Calculated properties

Within r²SCAN+rVV10, a single Cu adatom on Mo(110) under 1.5% of biaxial compression is found to have an adatom–Mo bond length (shortest) at the lowest-barrier diffusion transition state of 2.48 angstrom, an adatom z coordinate at the saddle point of the easiest hop, with the clean surface's topmost atom at z = 0 of 2.04 angstrom, a net atomic charge from Bader analysis at the saddle of the easiest hop of -0.21 e and an absolute Hirshfeld spin moment of the adatom at the saddle point of the easiest hop of 0.00 Bohr magnetons.